Simulation summary

[r²SCAN] LaNbO6Te (P-1): net magnetic moment = 0.00 μB per atom
[r²SCAN] ScP5 (P2_1/m): net magnetic moment = 0.00 μB per atom
[HSE] hollandite titanium(IV) oxide: net magnetic moment = 0.00 μB per atom
[r²SCAN+rVV10] V2Ti2AlN3 (P6_3/mmc): net magnetic moment = 0.00 μB per atom
[GGA-PBEsol] Y2V2O7 (I-4m2): net magnetic moment = 0.18 μB per atom
[r²SCAN+U+rVV10] USb2O6 (C2/m): net magnetic moment = 0.00 μB per atom
[r²SCAN] WTi15S32 (R-3m) (remark: the magnetic order is undecided): net magnetic moment = 0.03 μB per atom
[DFT-LDA] CuMg2Li2 (R-3m): net magnetic moment = 0.00 μB per atom
[r²SCAN] Ti8GaN4 (I4/m): net magnetic moment = 0.00 μB per atom
[r²SCAN] V24Al7ScO72 (P-1): net magnetic moment = 0.00 μB per atom
[r²SCAN+U] MnNiF6 (R-3): net magnetic moment = 0.62 μB per atom [measured: saturation moment per atom = 0.569 μB (LiSbF6 type, 4.2 K, magnetization vs 1/H)]
[HSE] MoW7Ba24O48 (Fm-3m): net magnetic moment = 0.00 μB per atom
[HSE] NiGeTeO6 (P312): net magnetic moment = 0.00 μB per atom
[r²SCAN] Ba3O2 (I4_1md): net magnetic moment = 0.00 μB per atom
[r²SCANh] PbAgSbTe3 (P3m1): net magnetic moment = 0.00 μB per atom
[HSE] TaSb3O7 (C222_1): net magnetic moment = 0.00 μB per atom